Computed values

At the DFT (r2SCAN) level, the monoclinic TbNbO4 (0 1 0) surface (C2/c, No. 15) (2 O termination above Tb, from the bulk band edges) (remark: 4f levels left out) shows an electron affinity χ of 3.49 eV. At the r²SCAN+U level, the trigonal BaCoO2 (10-10) surface (P3121, No. 152) (half a plane of CoO termination above Ba, from the bulk band edges) shows an electron affinity χ of 1.14 eV. At the hybrid DFT (HSE06) level, the (101) surface of AgCu2PS4 (I-42m) (ending in half a plane of Ag over S, from the bulk band edges) shows an electron affinity χ of 3.03 eV. According to DFT (r2SCAN), the (102) surface of MnGa2S4 (I-4) (ending in MnGa2S4 over MnGa2S4, from the bulk band edges) has an electron affinity χ of 4.04 eV. At the hybrid DFT (HSE06) level, the tetragonal Ca2MnO4 (1 0 1) surface (I4/mmm, No. 139) (MnO termination above O, from the bulk band edges) shows an electron affinity χ of 3.62 eV. According to DFT (r2SCAN), the rhombohedral Zn2Sc2O5 (11-20) surface (R3m, No. 160) (Zn2Sc2O5 termination above Zn2Sc2O5, from the bulk band edges) has an electron affinity χ of 2.31 eV. According to DFT (r2SCAN), the monoclinic Ge(SO3)2 (0 0 1) surface (P21/c, No. 14) (half a plane of O termination above S, O, O, Ge, O, O, S and 2 O, from the bulk band edges) has an electron affinity χ of 4.93 eV. According to hybrid DFT (HSE06), the (3 3 1) surface plane of hieratite (K2SiF6) (2 F termination above KF, from the bulk band edges) has an electron affinity χ of 0.18 eV. At the DFT (r2SCAN) level, the (001) surface of Ba2InIrO6 (C2/m) (ending in half a plane of In over O, from the bulk band edges) shows an electron affinity χ of 4.12 eV. At the hybrid DFT (HSE06) level, the orthorhombic BaCuScSe3 (1 3 0) surface (Cmcm, No. 63) (Cu termination above Ba, from the bulk band edges) shows an electron affinity χ of 2.87 eV. According to r²SCAN+U, the cubic perovskite RbNiF3 (2 1 0) surface (0.5 F (out of RbF) termination above NiF1.5 (out of NiF2) and RbF, from the bulk band edges) has an electron affinity χ of 2.81 eV. At the DFT (r2SCAN) level, the orthorhombic Ag2O3 (1 1 1) surface (Fdd2, No. 43) (O termination above AgO, from the bulk band edges) shows an electron affinity χ of 6.45 eV.